Calculated properties

[PBEsol ΔSCF on r2SCAN+rVV10 geometries] bare NiSi(010), in the setting Pnma, whose b is the shortest axis, surface Ni atom (bonded to 3 Si, and to O of the adsorbate; level with the adsorbate-free surface's top heavy atom; one of 2 alike) beside reacted O3 (split into O (on Si) and 2 × O (on Ni and Si)), coverage 0.89 per nm² (remark: its lab check passed, but had no case like this; the thin slab distorts; the surface is metastable, as it has a lower form; other products may be lower): core-level Ni 2p3/2 binding-energy shift (relative to the substrate's own line) = -1.14 eV